* zinc blende SiC, gold substitutional on silicon (Au_Si), 3C polytype, charge +2, spin 1/2, about C3v symmetry, nucleus: C with 3 Si at 1.88 Å and 1 Au at 2.10 Å, with the most spin: hybrid DFT (HSE06) isotropic ¹³C hyperfine coupling constant 38.2 MHz, anisotropic ¹³C HFC A_aniso (A∥ = A_iso + 2A_aniso) 36.3 MHz, integrated spin magnetization in the atom's Voronoi volume 0.370 electrons, Ns↑ − Ns↓ in the atom's PAW sphere 0.012 electrons, atomic p spin population ρp (PAW sphere) 0.202 electrons